V_O with added N near the a-HfO2/a-SiO2 interface, 1.5 Å into the a-SiO2 from interface 1 / HISS (remark: one site in one model; a metastable level in HSE06; the same calculation in HSE06 missed its lab check) / (+1/0) charge transition level above the VBM of amorphous HfO2: 2.58 eV / (0/-1) charge transition level above the VBM of amorphous HfO2: 2.16 eV
oxygen vacancy near the a-HfO2/a-Al2O3 interface, distance to interface 1 = 0.1 Å, in a-Al2O3, nearest neighbors 1 × Al, 2 × Hf / DFT-HSE06 (remark: one site in one model; the glass itself may hold the carrier; the defect moves or rebonds away from this site; a lower structure may be missing; this method missed its lab check) / (+2/-1) charge transition level above the VBM of amorphous HfO2: 4.89 eV / E_CBM(a-HfO2) − ε(+2/-1): 0.66 eV / (+2/-1) charge transition level above the VBM of amorphous Al2O3: 5.04 eV / E_CBM(a-Al2O3) − ε(+2/-1): 0.40 eV